Calculations on TaN (I41md) with r²SCAN yield a magnitude of the N quadrupole coupling constant of 0.632 MHz and a highest nuclear quadrupole resonance frequency of nitrogen of 0.601 MHz.

Calculations on LiMnTiO4 (C2/c) with r²SCAN+U yield a magnitude of the Mn quadrupole coupling constant of 23.9 MHz, a highest nuclear quadrupole resonance frequency of manganese of 6.76 MHz, a principal component of the electric field gradient at the titanium site of -5.57 ×10²¹ V/m², an EFG asymmetry (Ti) of 0.53, a magnitude of the Ti quadrupole coupling constant of 33.2 MHz and a highest nuclear quadrupole resonance frequency of titanium of 6.92 MHz.